DFT results

Compound & Symmetry & Method & Remark & Energy of mixing from Cs3KAu2P2 and Cs3RbAu2P2 in the Pm structure [meV/atom] \\
\hline
monoclinic ordered Cs1.5Rb0.25K0.25AuP & #8 & PBEsol+D3(BJ) & doubtful: it includes the strain energy of another functional's geometry & -0.299 \\